Simulation summary

crystal  space group  case  functional  average electron effective mass [m_0]  experimental value
tetragonal CHN  -  at 4 GPa  PBEsol+D3  1.32  -
γ-tellurium dioxide  -  -  DFT (PBEsol)  0.61  -
Cs3K2AuP2  R-3m, No. 166  -  DFT (r2SCAN)  0.56  -
ScAl3B2N6  P3m1, No. 156  at 10 GPa  GLLB-SC  1.25  -
AuYO2  C2/m  on the lattice of AuBiO2  DFT-LDA  0.43  -
ZnS  P63mc  +0.75% uniaxial strain along [1-100]  DFT (r2SCAN)  0.19  unstrained ZnS (hexagonal (C6v)): electron mass = 0.28 m_e (single crystal)
C20Cl14N4  P-1, No. 2  at 3 GPa  rVV10  1.59  -
Sr4Ga6O12S  I-43m  -  mBJ  0.54  -